PBE run on wurtzite AlN [P63mc], +1% uniaxial strain along [11-20] finished: mean transverse strain = -0.246 %
PBE run on AlTi3C2 MAX phase, +3% [0001] uniaxial strain, lateral dimensions fixed finished: calculated band gap = 0.00 eV [observed: unstrained AlTi3C2 (MAX phase, P63/mmc): band gap 0 eV (a metal, no gap)]
PET-OMat-S (machine-learned potential) run on CrSi2 [P6422] finished: formation energy = -0.34 eV/atom [observed: formation enthalpy -23.1 kcal/mol (298 K)]
PBE run on Y2O3 [P2_1/m] finished: density = 5.384 g/cm³, mean distance to the nearest neighbour = 2.262 Å, lattice constant a = 9.160 Å, lattice constant b = 3.405 Å, lattice constant c = 9.317 Å, β of the conventional cell = 106.5 ° [observed: Y2O3 (cubic, Mn2O3 type, Ia-3): density 5.01 g/cm³ (X-ray cell dimensions)]
PBEsol run on WTaN2 [Pmm2], Pmm2 configuration, 50% heteroatomic pairs finished: lattice constant a = 2.860 Å, lattice constant b = 2.889 Å, lattice constant c = 15.00 Å, density = 15.79 g/cm³, mean distance to the nearest neighbour = 2.194 Å
PBE run on Hf2P [P-62m] finished: calculated band gap = 0.00 eV
PET-OMat-S (machine-learned potential) run on Pb2TiSnO6 [I4mm], at 6 GPa finished: volume = 12.9 Å³/atom
rev-vdW-DF2 run on CdCuPb2O4 [P4/mmm] finished: density of states within about 0.2 eV of the Fermi level = 0.105 states/eV per atom